With RPBE//rev-vdW-DF2, we obtain for the reaction CH* → C* + H* on Ni-terminated δ-Ni2Si(100) (axes b < a < c) (remark: not checked against measurements) a reaction energy (each species adsorbed separately) of 0.64 eV. Calculations on H atom transfer from adsorbed CH2CC to the Si-terminated TaSi2(10-12) surface, leaving CHCC* with RPBE//rev-vdW-DF2 (remark: not checked against measurements; the surface itself rearranges) yield a reaction energy (each species adsorbed separately) of -0.13 eV. With ωB97M-V//ωB97X-D3(BJ), we obtain for the gas-phase ion-pair formation e⁻ + c-C4F8 → c-C4F7⁺ + F⁻ + e⁻ (parent molecule: octafluorocyclobutane) (remark: not checked against measurements) a thermochemical threshold energy at 0 K of 11.59 eV. Calculations on the gas-phase oxidative addition MoCp(CO)(NO) + Si2H6 → Mo(SiH3)2Cp(CO)(NO) with ωB97M-V//ωB97X-D3(BJ) (ωB97X-V for some structures) (remark: this method missed its lab check on transition metals' reaction enthalpies) yield a reaction enthalpy at 298 K of -183.0 kJ/mol, a Gibbs energy of reaction at 100 °C and 1 bar of -114.4 kJ/mol, a Gibbs energy of reaction at 200 °C and 1 bar of -95.8 kJ/mol, a Gibbs energy of reaction at 300 °C and 1 bar of -77.3 kJ/mol and a Gibbs energy of reaction at 400 °C and 1 bar of -58.9 kJ/mol.